Au2Sb3(0001) (R-3m) by r²SCAN+rVV10 => surface energy per unit area 0.59 J m-2
In2Te2S(0001) (R3m) by r²SCAN+rVV10 (remark: may be polar) => surface energy per unit area 0.18 J m-2
Ni4TiGeO8(02-21) (R3m) by DFT (r2SCAN) (remark: may be polar) => surface energy per unit area 1.24 J m-2
α-PbAlO(BO3) by r²SCANh => calculated VBM–CBM gap 4.10 eV